Simulation summary

compound & space group & system & functional & remark & result & lab value \\
\hline
MgBe2Se3 & Cc & S substituting for Se (next to 3 Be and 1 Mg), 2.78% S & DFT-r2SCAN & - & theoretical width of the largest electronic gap close to E$_F$ 3.171 eV; theoretical HOMO-LUMO gap 3.171 eV & - \\
Cu$_2$GeS$_2$Se(010) & Imm2 & 11.2 Å thick film & HISS & - & theoretical E$_{gap}$ 1.2 eV & - \\
Ru$_4$FeAl$_3$ & P4/mmm & Mn$_\text{Fe}$, substituted fraction x = 1/4 & MACE-MPA-0 (machine-learned potential) & - & substitution energy -0.4 eV & - \\
(100) Cs₂IrCl₄Br₂ surface & I4/mmm & 14.8 Å thick & DFT-PBEsol & - & surface energy per unit area 0.1 J/m^2 & - \\
Hf$_2$TiCu$_4$Si$_4$ & C2/m & Ti$_\text{Cu}$[0], 33-site supercell & DFT-HSE06 & - & density of electronic states g(E) within roughly 0.4 eV on either side of the Fermi level 0.317 states/eV per atom & - \\
YI$_3$ & R$\bar{3}$ & sheet, 1L & rev-vdW-DF2 & - & ionization potential (IP) 6.6 eV & - \\
Rb$_4$Al$_3$InGa$_2$ & Imm2 & - & DFT-HSE06 & - & theoretical E$_{gap}$ 0.5 eV & - \\
SrCu$_2$Al$_3$ & Cmcm & V$_\text{Cu}$[0], 24-site supercell & DFT-r2SCAN & - & density of electronic states g(E) within roughly 0.4 eV on either side of the Fermi level 0.277 states/eV per atom & - \\
MgFeCo$_3$O$_8$ & R$\bar{3}$m & V$_\text{O}$[0] (3-fold site), 26-site supercell & DFT-PBEsol & - & average outward displacement of the defect's nearest neighbors 0.035 angstrom; largest displacement of a host atom 0.068 angstrom & - \\
Sr$_2$InSn & Fm$\bar{3}$m & In$_\text{Sn}$[0], 32-site supercell & r2SCAN+SOC & - & density of electronic states g(E) within roughly 0.4 eV on either side of the Fermi level 0.535 states/eV per atom & - \\
FeCo$_4$(0001) & P$\bar{3}$m1 & 20.2 Å thick film & DFT-HSE06 & doubtful & electron work function 4.6 eV & - \\
HfMn$_6$Ge$_6$ & P6/mmm & V$_\text{Ge}$[0] (site 3 of 3), 39-atom supercell, referenced to the pure elements & DFT-PBEsol & - & ΔE$_f$ 2.6 eV & - \\
Mg$_2$SnSiAs$_4$ & I$\bar{4}$ & - & DFT-PBEsol & - & hole eff. mass (directional harmonic avg.) 0.236 m₀; Hill-averaged shear modulus G$_H$ 24.10 GPa; E$_{VRH}$ 63.30 GPa; highest phonon frequency at q = 0 for the cell used in the calculation 377.3 1/cm; mixing enthalpy with respect to I$\bar{4}$2d MgSiAs$_2$ and I$\bar{4}$2d MgSnAs$_2$ 2.436 meV atom⁻¹; ν$_{VRH}$ 0.313 & - \\
Cu2SiSe3 & Cmc21 & (100) surface, 5.7 Å film & vdW-DF3-opt1 & - & E$_{vac}$ − E$_{CBM}$ 4.0 eV & - \\
FeBi2F8 & C2/m & (010) surface, 3.7 Å film & HISS & - & net magnetic moment μ 0.4 μB/atom & - \\
AuSb3Se3 & P21/m & Bi substituting for Sb (next to 2 Au and 3 Se), 1 in 12 & DFT-r2SCAN & - & lattice parameter along the a axis 8.198 angstrom; b lattice parameter 3.994 angstrom; c-axis lattice parameter 11.48 angstrom; average bond length at the dopant site (5 nearest neighbors) 2.884 angstrom; change in average atomic volume 0.795 % & - \\
Mn$_2$CoGe & F$\bar{4}$3m & Ta$_\text{Co}$, substituted fraction x = 1/8 & DFT-PBEsol & doubtful & density of electronic states g(E) within roughly 0.4 eV on either side of the Fermi level 0.813 states/eV per atom; spin polarization P close to the Fermi level 45.13 %; net spin magnetization integrated over the cell 20.18 μB; largest atomic spin magnetic moment 2.650 μB & - \\
InSn2Te3 & P-3m1 & (11-20) surface, 4.4 Å film & MS1 & - & density of electronic states g(E) within roughly 0.2 eV on either side of the Fermi level 0.390 states/eV per atom & - \\
Cs$_4$TlCl$_5$(110) & I4 & 7.6 Å thick film & DFT-HSE06 & - & mean distance to the closest neighbouring atom 3.302 angstrom; slab thickness between the outermost nuclei 5.882 angstrom; separation of the closest pair of atoms 3.193 angstrom & - \\
Na$_2$CS$_3$ & C2/c & Mg$_\text{Na}$, substituted fraction x = 1/12 & DFT-HSE06 & doubtful: it includes the strain energy of another functional's geometry & substitution energy 0.7 eV & - \\
Po(001) & Pm$\bar{3}$m & 9.9 Å thick film & HSE12s & - & theoretical E$_{gap}$ 0.0 eV & bulk Po (Pm-3m): band gap 0 eV (metallic, no gap) \\
GeSb$_3$Se$_6$ & P1 & In$_\text{Sb}$ (site 2 of 3), substituted fraction x = 1/9 & DFT (LDA) & doubtful: the cells may differ in a second way, such as a distortion that only some of them made, so their differences needn't come from the stated change & density of electronic states g(E) within roughly 0.4 eV on either side of the Fermi level 0.325 states/eV per atom & - \\
CaZn$_3$Ga & I4mm & - & AM05 & - & density of electronic states g(E) within roughly 0.4 eV on either side of the Fermi level 0.402 states/eV per atom & - \\
BaCaFeN2 & C2/m & - & DFT-r2SCAN & not the ground state & net magnetic moment μ 0.6 μB/atom & - \\